Simulation summary

compound, method, remark, result
CuPd(110) on SiO2(100) (rutile structure), r2SCAN+rVV10 with HSE06 band edges, -, n-type Schottky barrier height 2.51 eV
monolayer α-In2Se3 (tetrahedral In down) on a ZrTe2 electrode, r2SCAN+rVV10 with HSE06 band edges, "this method failed a lab check: a barrier's change between two contacts, against spectra", n-type Schottky barrier height 1.04 eV; p-type Schottky barrier height 0.499 eV
monolayer SnS2 on a NbSe2 electrode, r2SCAN+rVV10 with HSE06 band edges, "this method failed a lab check: a barrier's change between two contacts, against spectra", n-type Schottky barrier height 0.763 eV; p-type Schottky barrier height 1.70 eV
a-Si0.7Ti0.3O2 on GaN, r2SCAN with hybrid band edges, a learned potential made the glass; this method failed a lab check: barrier for electrons, electron barrier height 1.64 eV
Sb on Ge(001), r2SCAN with HSE06 band edges, -, n-type Schottky barrier height 0.421 eV; p-type Schottky barrier height 0.232 eV
TaSi2 on InGaP2(001), r2SCAN with HSE06 band edges, this method failed a lab check: a barrier's change between two contacts on one III–V crystal; this method failed a lab check: a barrier's change between two nitrides or other such compounds on Si or Ge, n-type Schottky barrier height 0.858 eV; p-type Schottky barrier height 0.875 eV
monolayer ZrNCl on 1T-TaS2, r2SCAN+rVV10 with HSE06 band edges, "this method failed a lab check: a barrier's change between two contacts, against spectra", n-type Schottky barrier height 0.667 eV; p-type Schottky barrier height 2.21 eV
ScSe(100) on top of Zn2SnO4(001) [spinel (100)], r2SCAN+rVV10 with HSE06 band edges, this method failed a lab check: a barrier's change between two metals on one substrate, n-type Schottky barrier height -0.197 eV; p-type Schottky barrier height 3.01 eV
TiH2(112) on top of YF3(010), r2SCAN+rVV10 with HSE06 band edges, this method failed a lab check: a barrier's change between two metals on one substrate, n-type Schottky barrier height 1.72 eV; p-type Schottky barrier height 8.59 eV
Pt(110) on top of SrCN2(01-12), r2SCAN+rVV10 with HSE06 band edges, this method failed a lab check: a barrier's change between two metals on one substrate, n-type Schottky barrier height 2.59 eV; p-type Schottky barrier height 1.82 eV
"Cd(0001) on top of RbLaSe2(10-14), lattice match 2", r2SCAN+rVV10 with HSE06 band edges, this method failed a lab check: a barrier's change between two metals on one substrate, n-type Schottky barrier height 0.939 eV; p-type Schottky barrier height 1.93 eV
YPt2(100) on top of MgSiAs2(101), r2SCAN+rVV10 with HSE06 band edges, this method failed a lab check: a barrier's change between two metals on one substrate, n-type Schottky barrier height 0.671 eV; p-type Schottky barrier height 1.09 eV
"Pm-3m ScPd3(111) on P-3m1 SrMg2As2(0001), fit 2", r2SCAN+rVV10 with HSE06 band edges, this method failed a lab check: a barrier's change between two metals on one substrate, n-type Schottky barrier height 0.583 eV; p-type Schottky barrier height 1.27 eV
HfC(100) on top of CuAlTe2(001), r2SCAN+rVV10 with HSE06 band edges, this method failed a lab check: a barrier's change between two metals on one substrate, n-type Schottky barrier height 1.26 eV; p-type Schottky barrier height 0.855 eV
Pt(111) on top of In4Sn3O12(001), r2SCAN+rVV10 with HSE06 band edges, this method failed a lab check: a barrier's change between two metals on one substrate, n-type Schottky barrier height 0.462 eV; p-type Schottky barrier height 2.32 eV
a-Al0.7Zn0.3O0.98N0.25 on GaN, r2SCAN with hybrid band edges, a learned potential made the glass; this method failed a lab check: barrier for electrons, electron barrier height 1.40 eV
Nb3Au(111) on top of YVO4(100), r2SCAN+rVV10 with HSE06 band edges, this method failed a lab check: a barrier's change between two metals on one substrate, n-type Schottky barrier height 0.374 eV; p-type Schottky barrier height 4.08 eV
Hf3Si2 in contact with Cd2SeTe(001), r2SCAN with HSE06 band edges, this method failed a lab check: a barrier's change between two contacts on one III–V crystal; this method failed a lab check: a barrier's change between two nitrides or other such compounds on Si or Ge, n-type Schottky barrier height -0.229 eV; p-type Schottky barrier height 1.33 eV
Na(110) on a LaScO3(100) (orthorhombic perovskite type) substrate, r2SCAN+rVV10 with HSE06 band edges, -, n-type Schottky barrier height 1.42 eV
"P63/mmc Mg(10-11) on F-43m CdS(110), fit 3", r2SCAN+rVV10 with HSE06 band edges, this method failed a lab check: a barrier's change between two metals on one substrate, n-type Schottky barrier height -0.0880 eV; p-type Schottky barrier height 2.20 eV
Pt(110) on top of MgSc2S4(110), r2SCAN+rVV10 with HSE06 band edges, this method failed a lab check: a barrier's change between two metals on one substrate, n-type Schottky barrier height 0.706 eV; p-type Schottky barrier height 1.90 eV
Sc in contact with InGaAs2(110), r2SCAN with HSE06 band edges, this method failed a lab check: a barrier's change between two contacts on one III–V crystal; this method failed a lab check: a barrier's change between two nitrides or other such compounds on Si or Ge, n-type Schottky barrier height -0.270 eV; p-type Schottky barrier height 0.789 eV
Pt2B(10-10) on top of GeS(100), r2SCAN+rVV10 with HSE06 band edges, this method failed a lab check: a barrier's change between two metals on one substrate, n-type Schottky barrier height 0.922 eV; p-type Schottky barrier height 0.767 eV
Er3Si5 in contact with CdSe(0001), r2SCAN with HSE06 band edges, this method failed a lab check: a barrier's change between two contacts on one III–V crystal; this method failed a lab check: a barrier's change between two nitrides or other such compounds on Si or Ge; 4f levels left out, n-type Schottky barrier height 0.207 eV; p-type Schottky barrier height 1.21 eV
Tm in contact with InAlP2(001), r2SCAN with HSE06 band edges, this method failed a lab check: a barrier's change between two contacts on one III–V crystal; this method failed a lab check: a barrier's change between two nitrides or other such compounds on Si or Ge; 4f levels left out, n-type Schottky barrier height 0.486 eV; p-type Schottky barrier height 1.75 eV
Sn(100) on top of rhombohedral CuAlO2(11-20), r2SCAN+rVV10 with HSE06 band edges, this method failed a lab check: a barrier's change between two metals on one substrate, n-type Schottky barrier height 1.88 eV; p-type Schottky barrier height 1.62 eV
Cu(111) on top of MoSe2(0001), r2SCAN+rVV10 with HSE06 band edges, this method failed a lab check: a barrier's change between two metals on one substrate, n-type Schottky barrier height 0.485 eV; p-type Schottky barrier height 0.917 eV
monolayer WSe2 on Zr(0001), r2SCAN+rVV10 with HSE06 band edges, "this method failed a lab check: a barrier's change between two contacts, against spectra", n-type Schottky barrier height 0.594 eV; p-type Schottky barrier height 1.16 eV
"Ti2O3(0001) on top of ZnTe(110), lattice match 3", r2SCAN+rVV10 with HSE06 band edges, this method failed a lab check: a barrier's change between two metals on one substrate, n-type Schottky barrier height 1.31 eV; p-type Schottky barrier height 0.722 eV
Pm-3m YAg(100) on I4mm BaSrTi2O6(110) [perovskite (100)], r2SCAN+rVV10 with HSE06 band edges, this method failed a lab check: a barrier's change between two metals on one substrate, n-type Schottky barrier height 0.0342 eV; p-type Schottky barrier height 3.27 eV
monolayer MoSe2 on a TiN(100) electrode, r2SCAN+rVV10 with HSE06 band edges, "this method failed a lab check: a barrier's change between two contacts, against spectra", n-type Schottky barrier height 0.214 eV; p-type Schottky barrier height 1.59 eV
monolayer PdS2 on an Os(0001) electrode, r2SCAN+rVV10 with HSE06 band edges, "the sheet didn't stay whole; this method failed a lab check: a barrier's change between two contacts, against spectra", n-type Schottky barrier height 0.522 eV; p-type Schottky barrier height 1.71 eV